Simulation summary

Ta3WC2 (P-3m1) by DFT-r2SCAN => volume 13.4 Å³/atom
monoclinic LaAlGe2O7 (#14) by r²SCAN+rVV10 => net magnetic moment 0.00 μB/atom